Crystal	System	Method	Length of the breaking Rh-Cl bond in the transition state [Å]	Modulus of the imaginary harmonic frequency of the transition structure on a rigid slab [1/cm]	Total net Bader charge of the adsorbed species in the TS geometry [e]	ZPVE correction to the forward barrier height [eV]
the reaction RhCl2* → RhCl* + Cl* on Rh(211) precovered with 3.7 Cl per nm²	1.07 nm² cell	rev-vdW-DF2	3.23	42	-0.58	-0.01